Simulation summary

| compound | space group | functional | result |
|---|---|---|---|
| VP2S6 | R3 | r2SCAN+D3(BJ) | density of states within about 0.2 eV of the Fermi level 0.330 states/eV per atom; spin polarisation near the Fermi level 99.95 %; largest spin moment on one atom 1.392 μB |
| KLiTlSb | R3m | PBEsol+D3(BJ) | bulk modulus 22 GPa |